DFT results

According to PBEsol, silicon replacing germanium in PuGe3 (Pm-3m) (8.33% Si) (remark: not the ground state) has a lattice constant a of 4.170 Å, a mean distance from the doped site to its 12 nearest neighbours of 2.930 Å and a change in volume per atom of -0.960 %.
At the r²SCAN level, Sn3Te (P4/mmm) shows a lattice constant a of 4.389 Å and a lattice constant c of 6.229 Å.
According to r²SCAN, TiCu2 (Fd-3m) has a lattice constant a of 6.867 Å.
At the HSE06 level, Se substituting for N (site 1 of 2) in alpha-SrCN2 (Pnma) (1 in 16) shows a lattice constant a of 12.81 Å, a lattice constant b of 4.016 Å, a lattice constant c of 5.441 Å, a mean distance from the doped site to its nearest neighbour of 1.961 Å and a change in volume per atom of 4.288 %.
According to r²SCAN, silicon replacing germanium in Cu2GeS3 (Imm2) (1 in 5) has a lattice constant a of 3.730 Å, a lattice constant b of 11.07 Å, a lattice constant c of 5.273 Å, a mean distance from the doped site to its 4 nearest neighbours of 2.174 Å and a change in volume per atom of -0.889 %.
At the r²SCAN level, Ag4SnBi (F-43m) shows a lattice constant a of 7.982 Å.
According to r²SCAN, InCu3Au4Sn4 (C2/m) has a lattice constant a of 13.68 Å, a lattice constant b of 4.243 Å, a lattice constant c of 8.458 Å, a density of 11.15 g/cm³, a mean distance to the nearest neighbour of 2.705 Å and a β of the conventional cell of 107.9 °.
According to r²SCAN, InGa5As4Sb2 (Pmm2) has a lattice constant a of 4.169 Å, a lattice constant b of 4.170 Å and a lattice constant c of 17.70 Å.
At the PBEsol level, cadmium replacing antimony in LaPtSb (P63/mmc) (1 in 8) (remark: doubtful: the cell's symmetry or starting geometry may have kept it from a lower structure) shows a lattice constant a of 4.576 Å, a lattice constant c of 8.104 Å, a mean distance from the doped site to its 3 nearest neighbours of 2.670 Å and a change in volume per atom of -0.435 %.
At the r²SCAN level, NaC4N3 (P-1) shows a lattice constant a of 3.696 Å, a lattice constant b of 7.665 Å and a lattice constant c of 9.253 Å.
At the r²SCAN level, MgZr2Au3 (P4/mmm) shows a lattice constant a of 3.146 Å, a lattice constant c of 11.43 Å, a density of 11.70 g/cm³, a mean distance to the nearest neighbour of 2.905 Å and a shortest distance between two atoms of 2.834 Å.
According to r²SCAN, nitrogen replacing boron in Nb3B2 (P4/mbm) (1 in 12) has a lattice constant a of 6.183 Å, a lattice constant c of 3.295 Å, a mean distance from the doped site to its nearest neighbour of 1.793 Å and a change in volume per atom of -0.717 %.